{"compound": "Al₃Sc", "space_group": "Pm3̄m", "system": "substrate-free layer, 0.24 nm thick, parallel to the (111) plane, 1 monolayer, 300 K, transport along [12̄1]", "method": "PBEsol on rescaled r2SCAN geometries", "remark": "not checked against measurements", "ballistic conductance per unit width at E − E_F = -0.2 eV [G₀/nm]": 3.62, "ballistic conductance per unit width at E − E_F = -0.1 eV [G₀/nm]": 3.11, "ballistic conductance per unit width at E − E_F = +0.1 eV [G₀/nm]": 1.69, "ballistic conductance per unit width at E − E_F = +0.2 eV [G₀/nm]": 1.71}
{"compound": "WC", "space_group": "P6̄m2", "system": "substrate-free layer, 1.75 nm thick, parallel to the (112̄0) plane, 12 monolayers, 300 K, transport along [0001]", "method": "PBEsol + non-self-consistent spin-orbit coupling on rescaled r2SCAN geometries", "remark": "not checked against measurements; functionals differ widely on its moments", "ballistic conductance per unit width at E − E_F = -0.2 eV [G₀/nm]": 6.98, "ballistic conductance per unit width at E − E_F = -0.1 eV [G₀/nm]": 7.36, "ballistic conductance per unit width at E − E_F = +0.1 eV [G₀/nm]": 9.50, "ballistic conductance per unit width at E − E_F = +0.2 eV [G₀/nm]": 9.98}
{"compound": "Ag", "space_group": "Fm3̄m", "system": "substrate-free layer, 1.9 nm thick, parallel to the (111) plane, 8 monolayers, 300 K, transport along [12̄1]", "method": "PBEsol on rescaled r2SCAN geometries", "remark": "not checked against measurements", "width-normalized ballistic conductance [G₀/nm]": 20.9, "ballistic electrical conductance divided by cross-section area [×10¹⁵ S/m²]": 0.866, "specific ballistic conductance (G/A) divided by its bulk value": 0.978, "(σ/τ)/(σ/τ)_bulk at equal constant τ": 0.947}
{"compound": "MoP", "space_group": "P6̄m2", "system": "substrate-free layer, 1.78 nm thick, parallel to the (112̄0) plane, 11 monolayers, 300 K, transport along [0001]", "method": "r2SCAN", "remark": "not checked against measurements; magnetic here, unlike the bulk, perhaps spuriously; functionals differ widely on its moments", "ballistic conductance per unit width at E − E_F = -0.2 eV [G₀/nm]": 10.9, "ballistic conductance per unit width at E − E_F = -0.1 eV [G₀/nm]": 10.5, "ballistic conductance per unit width at E − E_F = +0.1 eV [G₀/nm]": 12.5, "ballistic conductance per unit width at E − E_F = +0.2 eV [G₀/nm]": 12.9}
{"compound": "Mo", "space_group": "Im3̄m", "system": "substrate-free layer, 1.37 nm thick, parallel to the (111) plane, 15 monolayers, 300 K, transport along [12̄1]", "method": "r2SCAN", "remark": "not checked against measurements", "width-normalized ballistic conductance [G₀/nm]": 8.26, "ballistic electrical conductance divided by cross-section area [×10¹⁵ S/m²]": 0.469, "specific ballistic conductance (G/A) divided by its bulk value": 0.393, "(σ/τ)/(σ/τ)_bulk at equal constant τ": 0.126}
{"compound": "Ir", "space_group": "Fm-3m", "system": "free-standing 0.67 nm thick (111) film, 3 atomic layers, with 7.8 O atoms/nm² adsorbed in an ordered layer on the top face, 300 K, current along [10-1]", "method": "PBEsol on rescaled r2SCAN geometries", "remark": "not checked against measurements; functionals differ widely on its moments", "width-normalized ballistic conductance [G₀/nm]": 13.7, "ballistic electrical conductance divided by cross-section area [×10¹⁵ S/m²]": 1.60, "specific ballistic conductance (G/A) divided by its bulk value": 0.783, "(σ/τ)/(σ/τ)_bulk at equal constant τ": 0.471, "ballistic conductance relative to the clean film along the same crystal direction": 0.750}
{"compound": "Ru", "space_group": "P6₃/mmc", "system": "substrate-free layer, 1.07 nm thick, parallel to the (0001) plane, 5 layers of atoms, upper face decorated with ordered nitrogen adatoms (7.9 nm⁻²), J ∥ [112̄0], T = 300 K", "method": "RPBE on rescaled r2SCAN geometries", "remark": "not checked against measurements", "ballistic conductance per unit width at E − E_F = -0.2 eV [G₀/nm]": 16.2, "ballistic conductance per unit width at E − E_F = -0.1 eV [G₀/nm]": 16.5, "ballistic conductance per unit width at E − E_F = +0.1 eV [G₀/nm]": 16.6, "ballistic conductance per unit width at E − E_F = +0.2 eV [G₀/nm]": 17.7}
{"compound": "Cu", "space_group": "Fm-3m", "system": "free-standing 0.62 nm thick (111) film, 3 atomic layers, with 9 O atoms/nm² adsorbed in an ordered layer on the top face, 300 K, current along [10-1]", "method": "r2SCAN", "remark": "not checked against measurements; magnetic here, unlike the bulk, perhaps spuriously; functionals differ widely on its moments", "ballistic conductance per unit width at E − E_F = -0.2 eV [G₀/nm]": 5.14, "ballistic conductance per unit width at E − E_F = -0.1 eV [G₀/nm]": 5.24, "ballistic conductance per unit width at E − E_F = +0.1 eV [G₀/nm]": 4.93, "ballistic conductance per unit width at E − E_F = +0.2 eV [G₀/nm]": 5.17}
{"compound": "Rh", "space_group": "Fm-3m", "system": "free-standing 1.33 nm thick (100) film, 7 atomic layers, 300 K, current along [001]", "method": "r2SCAN", "remark": "not checked against measurements", "width-normalized ballistic conductance [G₀/nm]": 31.2, "ballistic electrical conductance divided by cross-section area [×10¹⁵ S/m²]": 1.82, "specific ballistic conductance (G/A) divided by its bulk value": 0.765, "(σ/τ)/(σ/τ)_bulk at equal constant τ": 0.593}
{"compound": "CoSi2", "space_group": "Fm-3m", "system": "free-standing 1.84 nm thick (111) film, 18 atomic layers, both faces Si-terminated and cut 0.77 Å above the next Co layer, with 8.2 H atoms/nm² adsorbed in an ordered layer on the top face, 300 K, current along [1-21]", "method": "PBEsol on rescaled r2SCAN geometries", "remark": "not checked against measurements", "ballistic conductance per unit width at E − E_F = -0.2 eV [G₀/nm]": 17.5, "ballistic conductance per unit width at E − E_F = -0.1 eV [G₀/nm]": 16.1, "ballistic conductance per unit width at E − E_F = +0.1 eV [G₀/nm]": 15.5, "ballistic conductance per unit width at E − E_F = +0.2 eV [G₀/nm]": 14.4}
{"compound": "TiSi", "space_group": "Pnma", "system": "substrate-free layer, 0.54 nm thick, parallel to the (010) plane, 3 monolayers, 300 K, transport along [001]", "method": "PBEsol on rescaled r2SCAN geometries", "remark": "not checked against measurements", "width-normalized ballistic conductance [G₀/nm]": 2.36, "ballistic electrical conductance divided by cross-section area [×10¹⁵ S/m²]": 0.338, "specific ballistic conductance (G/A) divided by its bulk value": 1.38, "(σ/τ)/(σ/τ)_bulk at equal constant τ": 1.00}
{"compound": "Nb", "space_group": "Im-3m", "system": "free-standing 0.48 nm thick (111) film, 5 atomic layers, 300 K, current along [1-21]", "method": "RPBE on rescaled r2SCAN geometries", "remark": "not checked against measurements", "width-normalized ballistic conductance [G₀/nm]": 3.95, "ballistic electrical conductance divided by cross-section area [×10¹⁵ S/m²]": 0.635, "specific ballistic conductance (G/A) divided by its bulk value": 0.344, "(σ/τ)/(σ/τ)_bulk at equal constant τ": 0.199}
{"compound": "IrAl", "space_group": "Pm3̄m", "system": "substrate-free layer, 0.64 nm thick, parallel to the (110) plane, 3 layers of atoms, upper face decorated with ordered chlorine adatoms (7.9 nm⁻²), J ∥ [11̄0], T = 300 K", "method": "r2SCAN", "remark": "not checked against measurements; the adsorbed atoms are so close that they probably repel and overlap", "width-normalized ballistic conductance [G₀/nm]": 3.59, "ballistic electrical conductance divided by cross-section area [×10¹⁵ S/m²]": 0.438, "specific ballistic conductance (G/A) divided by its bulk value": 1.43, "(σ/τ)/(σ/τ)_bulk at equal constant τ": 0.657, "ballistic conductance relative to the clean film along the same crystal direction": 0.517}
{"compound": "W", "space_group": "Im-3m", "system": "free-standing 2.24 nm thick (110) film, 10 atomic layers, 300 K, current along [1-1-1]", "method": "PBEsol on rescaled r2SCAN geometries", "remark": "not checked against measurements", "width-normalized ballistic conductance [G₀/nm]": 30.7, "ballistic electrical conductance divided by cross-section area [×10¹⁵ S/m²]": 1.07, "specific ballistic conductance (G/A) divided by its bulk value": 1.12, "(σ/τ)/(σ/τ)_bulk at equal constant τ": 0.934}
{"compound": "CoAl", "space_group": "Pm3̄m", "system": "substrate-free layer, 1.2 nm thick, parallel to the (110) plane, 6 layers of atoms, upper face decorated with ordered hydrogen adatoms (8.9 nm⁻²), J ∥ [001], T = 300 K", "method": "r2SCAN on rescaled PBEsol geometries", "remark": "not checked against measurements", "width-normalized ballistic conductance [G₀/nm]": 9.07, "ballistic electrical conductance divided by cross-section area [×10¹⁵ S/m²]": 0.587, "specific ballistic conductance (G/A) divided by its bulk value": 1.41, "(σ/τ)/(σ/τ)_bulk at equal constant τ": 1.11, "ballistic conductance relative to the clean film along the same crystal direction": 0.857}
{"compound": "CuAl₂", "space_group": "I4/mcm", "system": "substrate-free layer, 2.9 nm thick, parallel to the (100) plane, 29 atomic planes thick, aluminum outermost on each side, initially 1.09 Å from the aluminum plane beneath, conduction along [010] at 300 K", "method": "r2SCAN", "remark": "not checked against measurements", "width-normalized ballistic conductance [G₀/nm]": 27.6, "ballistic electrical conductance divided by cross-section area [×10¹⁵ S/m²]": 0.737, "specific ballistic conductance (G/A) divided by its bulk value": 0.794, "(σ/τ)/(σ/τ)_bulk at equal constant τ": 0.654}